YAs/ZnSe(001) contact by r2SCAN -> interfacial energy -0.62 J/m^2
Ga0.3125Al0.6875As/GaAs heterojunction, (001) orientation, at the in-plane lattice constant of Ga0.3125Al0.6875As by HSE06 + SOC -> conduction band offset E_c(GaAs) − E_c(Ga0.3125Al0.6875As) -0.276 eV, valence band offset E_v(Ga0.3125Al0.6875As) − E_v(GaAs) -0.411 eV, calculated band gap E_g of Ga0.3125Al0.6875As 1.968 eV, calculated band gap E_g of GaAs 1.281 eV
F-43m AlAs(110) on I-42d CuGaSe2(110) by r2SCAN+rVV10 with dielectric-dependent hybrid r2SCAN band edges (remark: this method missed its lab check) -> conduction band offset E_c(AlAs) − E_c(CuGaSe2) 0.61 eV
YbHg(110)/ScPtSb(110) stack by r2SCAN+rVV10 (remark: this method failed a lab check: work of separation) -> work of separation 1.91 J/m^2
Cu3Au(111) on SnO2(101) (rutile structure) by r2SCAN+rVV10 with HSE06 band edges -> Schottky barrier Φ_n 0.06 eV
Pt2Si(101)/Gd2O3(110) stack by r2SCAN+rVV10 (remark: this method failed a lab check: work of separation) -> work of separation 1.30 J/m^2
crystalline Zr3HfN4 on top of amorphous ZrO2 by r2SCAN (remark: a learned potential made the glass; this method failed its lab check) -> metal gate effective work function 3.397 eV
R-3m PdCoO2(01-12) on R-3 ScCl3(0001) by r2SCAN+rVV10 -> shortest interatomic distance across the interface 2.91 angstrom, dipole-induced potential shift at the interface 0.34 eV
BeAu on GaN(000-1) by r2SCAN -> interfacial energy 0.31 J/m^2
crystalline PtZn on amorphous ZrO2 with 4.5 O/nm² between them by r2SCAN (remark: a learned potential made the glass) -> work function of the separated electrode 5.599 eV, unrelaxed W_ad 3.088 J/m^2
Y4C5(010)/V2O5(001) stack by r2SCAN+rVV10 -> shortest interatomic distance across the interface 2.34 angstrom, dipole-induced potential shift at the interface -4.07 eV
1L MoSe2/amorphous Ti0.2Si0.8O2 interface by dielectric-dependent PBE0 (remark: a learned potential made the glass; this method failed its lab check) -> calculated band gap of the dielectric 7.757 eV
orthorhombic SrZrO3(010)/Ge(100) stack by r2SCAN+rVV10 -> work of separation 1.17 J/m^2, shortest interatomic distance across the interface 1.86 angstrom, dipole-induced energy shift at the interface -1.05 eV
TiSi(010)/Si(110) interface with interstitial F, 0.8×10¹⁴ atoms/cm² by r2SCAN (remark: another sort of site lies lower; an idealized interface; this method failed its lab check) -> electron barrier change due to interface doping, Φ_Bn(doped) − Φ_Bn(clean) 0.05 eV
R-3 CaSnO3(0001) on C2/m In2Si2O7(110) by r2SCAN+rVV10 with HSE06 band edges -> valence band offset E_v(CaSnO3) − E_v(In2Si2O7) 0.54 eV, conduction band offset E_c(CaSnO3) − E_c(In2Si2O7) 0.57 eV
C2/m NbAs2(001) on Ia-3 La2O3(110) by r2SCAN+rVV10 (remark: this method failed a lab check: work of separation) -> work of separation 1.61 J/m^2
Bi/AlGaAs2(001) contact by r2SCAN -> interfacial energy 0.70 J/m^2
SiGe(110)/Ca3VN3(001) by r2SCAN+rVV10 with HSE06 band edges -> valence band offset E_v(SiGe) − E_v(Ca3VN3) 1.10 eV, conduction band offset E_c(SiGe) − E_c(Ca3VN3) 0.20 eV
4H-SiC/amorphous Hf0.9Dy0.1O1.95 interface by r2SCAN (remark: a learned potential made the glass) -> insulator mass density ρ 8.918 g/cm^3, electronic dielectric constant of the gate insulator 4.098
P63/mmc Ti2AlN(0001) on Pm-3m BaMoO3(111) by r2SCAN+rVV10 -> work of separation 3.34 J/m^2, shortest interatomic distance across the interface 2.72 angstrom, contact potential difference V_CPD 0.97 eV
Pnma GeSe(100) on P-3c1 Mg4Ta2O9(0001) by r2SCAN+rVV10 with HSE06 band edges -> valence band offset E_v(GeSe) − E_v(Mg4Ta2O9) 1.71 eV, conduction band offset E_c(GeSe) − E_c(Mg4Ta2O9) -2.84 eV
NiSi on Si(110), with segregated C by r2SCAN -> interfacial energy 1.39 J/m^2
Re(0001)–NiSi2(110) interface by r2SCAN+rVV10 -> interfacial separation 2.06 angstrom
TiW(111) [bcc (111)]/Ru(0001) stack by r2SCAN+rVV10 -> work of separation 5.23 J/m^2, shortest interatomic distance across the interface 2.49 angstrom, contact potential difference V_CPD -0.66 eV
4H-SiC/amorphous La0.6Ta0.4O1.9 interface by r2SCAN with hybrid band edges (remark: a learned potential made the glass; this method failed a lab check: barrier for electrons) -> conduction band offset (La0.6Ta0.4O1.9 minus 4H-SiC) 0.373 eV
RuO2(110)/MgSe(100) stack by r2SCAN+rVV10 -> shortest interatomic distance across the interface 1.95 angstrom, dipole-induced potential shift at the interface 1.04 eV
Ca(111)/YOF(0001) stack by r2SCAN+rVV10 (remark: this method failed a lab check: work of separation) -> work of separation 0.78 J/m^2
SiGe/amorphous SiO2 interface by r2SCAN with hybrid band edges (remark: a learned potential made the glass; this method failed its lab check) -> conduction band offset (SiO2 minus SiGe) 3.876 eV, valence band offset (barrier for holes from SiGe into SiO2) 5.073 eV
Ni/ZnO(10-10) contact by r2SCAN with HSE06 band edges (remark: this method failed its lab check) -> Schottky barrier Φ_n 0.21 eV, Schottky barrier Φ_p 2.29 eV; vs lab value: Ni on ZnO: Schottky barrier for electrons = 0.613 eV (MSM photodetector contact)
Ti3Ir on O-terminated diamond(111) by r2SCAN with HSE06 band edges (remark: this method failed its lab check) -> Schottky barrier Φ_n 3.28 eV, Schottky barrier Φ_p 2.01 eV
Sb2Te2Se/BiI3 vdW heterojunction by r2SCAN+rVV10 with HSE06 band edges (remark: this method failed a lab check: barrier for holes) -> valence band offset E_v(BiI3) − E_v(Sb2Te2Se) -1.596 eV
TiSi2(001) [Cmcm]/Re(10-10) stack by r2SCAN+rVV10 -> work of separation 4.54 J/m^2, shortest interatomic distance across the interface 2.43 angstrom, contact potential difference V_CPD -0.20 eV